Simulation summary

At the a mean-field microkinetic model on r²SCAN+rVV10//rev-vdW-DF2 (worse than guessing on published processes) level, thermal ALD of rhodium films on Rh(111) from Rh(CH₂CHCH₂)₃, with N₂H₄ as the second reactant (doses: 10 Pa for 2 s then 100 Pa for 10 s, with 5 s purges) (remark: this model missed its lab check; the model has no sink for the precursor's carbon, so any that stays limits growth; the slab's lower magnetic state isn't used; no growth of Rh, with solid C favoured; that may be false, as this functional puts deposition too far uphill) shows a net per-cycle Rh growth at 100 °C of 0.00 atoms/nm² and a net per-cycle Rh growth at 200 °C of 0.00 atoms/nm².
According to a mean-field microkinetic model on optB88-vdW//rev-vdW-DF2 (worse than guessing on published processes), thermal ALD of RhSi on Si-terminated MnP-type RhSi(011) (axes b < a < c) from RhF6, then SiH3CH3 (doses: 10 Pa for 2 s then 100 Pa for 10 s, with 5 s purges) (remark: this model missed its lab check; some by-products' volatility is assumed; saturation is unsure, as dense layers rebuild the surface; self-limited growth, off the film's composition) has a net per-cycle Rh growth at 100 °C of 4.8 atoms/nm², a net per-cycle Si growth at 100 °C of 1.7 atoms/nm², a net per-cycle Rh growth at 200 °C of 5.7 atoms/nm² and a net per-cycle Si growth at 200 °C of 1.8 atoms/nm².